Computed values

r²SCAN run on InSn₄Bi in #12 finished: absorption cross section per unit volume of a small sphere in water from 400 to 700 nm = 6.4 μm²/μm³, absorption cross section per unit volume of a small sphere in water from 700 to 1350 nm = 1.5 μm²/μm³
r²SCAN run on Pt₂AsTe in #187 finished: absorption cross section per unit volume of a small sphere in water from 400 to 700 nm = 22 μm²/μm³, absorption cross section per unit volume of a small sphere in water from 700 to 1350 nm = 3.3 μm²/μm³
r²SCAN run on MgPt₇Sb₂ in #139 finished: absorption cross section per unit volume of a small sphere in water from 400 to 700 nm = 14 μm²/μm³, absorption cross section per unit volume of a small sphere in water from 700 to 1350 nm = 4.3 μm²/μm³
r²SCAN run on Pd₂Zn₅ in #127 finished: absorption cross section per unit volume of a small sphere in water from 400 to 700 nm = 22 μm²/μm³, absorption cross section per unit volume of a small sphere in water from 700 to 1350 nm = 3.8 μm²/μm³
r²SCAN run on ScZn₂In in #38 finished: absorption cross section per unit volume of a small sphere in water from 400 to 700 nm = 15 μm²/μm³, absorption cross section per unit volume of a small sphere in water from 700 to 1350 nm = 4.5 μm²/μm³
r²SCAN run on Sc₂Mn₃Si in #194 finished: absorption cross section per unit volume of a small sphere in water from 400 to 700 nm = 17 μm²/μm³, absorption cross section per unit volume of a small sphere in water from 700 to 1350 nm = 5.1 μm²/μm³
r²SCAN run on Sr₅Ni₂Zn₅ in #12 finished: absorption cross section per unit volume of a small sphere in water from 400 to 700 nm = 28 μm²/μm³, absorption cross section per unit volume of a small sphere in water from 700 to 1350 nm = 6.8 μm²/μm³
r²SCAN run on YScRhZn in F-43m finished: absorption cross section per unit volume of a small sphere in water from 400 to 700 nm = 21 μm²/μm³, absorption cross section per unit volume of a small sphere in water from 700 to 1350 nm = 10 μm²/μm³
r²SCAN run on Rh₂PtSn in #123 finished: absorption cross section per unit volume of a small sphere in water from 400 to 700 nm = 11 μm²/μm³, absorption cross section per unit volume of a small sphere in water from 700 to 1350 nm = 3.4 μm²/μm³
r²SCAN run on BaMg₄AuZn₂ in #166 finished: absorption cross section per unit volume of a small sphere in water from 400 to 700 nm = 14 μm²/μm³, absorption cross section per unit volume of a small sphere in water from 700 to 1350 nm = 3.7 μm²/μm³
r²SCAN run on Sr2Pd5Cu5 in Pmmm finished: absorption cross section per unit volume of a small sphere in water from 400 to 700 nm = 17 μm²/μm³, absorption cross section per unit volume of a small sphere in water from 700 to 1350 nm = 4.0 μm²/μm³
r²SCAN run on Sc₂Mg₂Ni₃ in #166 finished: absorption cross section per unit volume of a small sphere in water from 400 to 700 nm = 22 μm²/μm³, absorption cross section per unit volume of a small sphere in water from 700 to 1350 nm = 5.2 μm²/μm³